First-principles data

HSE06 on r2SCAN geometries gives a Ga atom (bonded to 4 O at 1.83 to 1.95 Å) in amorphous Ga-Zn oxide (Ga:Zn = 2:1) (defect-free, quenched sample 8) (remark: such values missed their lab check; a learned potential made the glass) a C_Q (e²qQ/h) of ⁷¹Ga of 26.7 MHz.

LAK on r2SCAN geometries predicts that a Ga atom (with a share of the trapped electrons; neighbours O at 1.84, 1.92 and 1.95 Å; nearest metal Ga at 2.47 Å; 1.65 Å from the defect) at an O vacancy with one H 2.8 Å away (charge -1; as H on metal; the missing O was bonded to 3 Ga; the metals nearest to the vacant site are Ga at 1.5 Å, Ga at 1.6 Å, Ga at 2.3 Å, Ga at 2.9 Å and Ga at 3.1 Å) in amorphous Ga-Zn-O with Ga:Zn = 5:1 (remark: such values missed their lab check; a learned potential made the glass; metals trap two of the electrons) has a C_Q (e²qQ/h) of ⁷¹Ga of -27.6 MHz and a η_Q of 0.39.